Calculated properties

Q: What does GW (G₀W₀@HSE06) give for Ba2 O5 Rb1 Ta1 [Immm, orthorhombic] (+1.6% (010) biaxial strain, out-of-plane dimension fixed)?
A: The computed bandgap is 4.89 eV.

Q: What does HSE06 give for HfSnTe4 [I-4]?
A: The computed bandgap is 0.82 eV.

Task: estimate the vdW-DF-cx result for hcp Ga [P63/mmc, hexagonal].
Answer: computed bandgap 0.00 eV
In the lab, Ga (Cmce) shows a band gap of 0 eV (a metal, no gap).

Task: estimate the LC-ωPBE result for Hg1 Se2 Zn1 [P3m1, trigonal].
Answer: computed bandgap 5.15 eV